Computed values

Crystal & Case & Theory & Remark & Work function with the adsorbate [eV] \\
\hline
bare NiSi(010), in the setting Pnma, whose b is the shortest axis & reacted GeCl4 (split into Cl3Ge (on Ni and Si) and Cl (on Si)), coverage 0.89 per nm² & r2SCAN on r2SCAN+rVV10 geometries & the thin slab distorts; the surface is metastable, as it has a lower form; other products may be lower & 4.97 \\
(110) surface of molybdenum with a 2×1 superstructure of oxygen in threefold hollows at half-monolayer coverage & intact adsorbed EtI, coverage 0.89 per nm² & r2SCAN on r2SCAN+rVV10 geometries & - & 4.09 \\
Rh(111) (clean surface) & intact adsorbed WF6, coverage 1.01 per nm² & r2SCAN on r2SCAN+rVV10 geometries & - & 6.34 \\
Cu(111) (clean surface) & intact adsorbed ethylene glycol, coverage 1.14 per nm² & r2SCAN on r2SCAN+rVV10 geometries & - & 4.29 \\
Ir(111) (clean surface) & reacted F2 (split into 2 × F (on Ir)), coverage 0.98 per nm² & r2SCAN on r2SCAN+rVV10 geometries & other products may be lower & 6.23 \\
Ru(0001), with a quarter layer of O in hcp hollows (2×2) & adsorbed atomic O, coverage 0.99 per nm² & r2SCAN on r2SCAN+rVV10 geometries & a bond of the surface opens & 5.41 \\
clean Si-Co-Si trilayer-terminated CoSi2(111) & reacted WF6 (split into F5W (on Co and Si) and F (on Si)), coverage 0.91 per nm² & r2SCAN on r2SCAN+rVV10 geometries & other products may be lower & 5.35 \\
clean RuAl(110) & intact adsorbed RuCp2, coverage 1.00 per nm² & r2SCAN on r2SCAN+rVV10 geometries & at best metastable, as a reacted form is lower & 3.64 \\
Al(111) (clean surface) & intact adsorbed OH, coverage 0.91 per nm² & r2SCAN on r2SCAN+rVV10 geometries & - & 3.68 \\
bare cubic TaN(100), distorted & intact adsorbed EtSH, coverage 0.65 per nm² & r2SCAN on r2SCAN+rVV10 geometries & the thin slab distorts; the surface is metastable, as it has a lower form & 2.83 \\
pristine (001) facet of C54-type TiSi2 & intact adsorbed SiCl4, coverage 0.64 per nm² & r2SCAN on r2SCAN+rVV10 geometries & the thin slab distorts; the surface is metastable, as it has a lower form; at best metastable, as a reacted form is lower & 3.42 \\
clean TiN(100) & adsorbed product of the step SiMe3Cl → SiMe3* + Cl*, coverage 0.86 per nm² & r2SCAN on r2SCAN+rVV10 geometries & the product may have lower forms & 3.18 \\
bare W(110) & adsorbed atomic N, coverage 0.88 per nm² & r2SCAN on r2SCAN+rVV10 geometries & - & 4.92 \\